Compound & Symmetry & System & Method & Result \\
\hline
cubic perovskite silver tantalate & - & -2% (001) biaxial strain & LDA & strain energy 17.75 meV atom⁻¹; average in-plane stress (σ_xx + σ_yy)/2 (tensile > 0) -12.56 GPa \\
Hg2STe & P3m1 & +2% biaxial strain in the (0001) plane & Stillinger-Weber (force field) & strain energy 5.471 meV atom⁻¹; average in-plane stress (σ_xx + σ_yy)/2 (tensile > 0) 1.537 GPa \\
Bi2Se3 & Pnma & -3% biaxial strain in the (010) plane & PBE+D3(BJ) & strain energy 10.99 meV atom⁻¹; average in-plane stress (σ_xx + σ_yy)/2 (tensile > 0) -2.167 GPa \\
MoSe4W & - & freestanding sheet, uniaxial ΔL/L_0 = +1.5% along the in-plane direction orthogonal to a shortest lattice vector & PBE & strain energy 2.377 meV atom⁻¹; 2D uniaxial stress σ (positive in tension) 1.559 N/m \\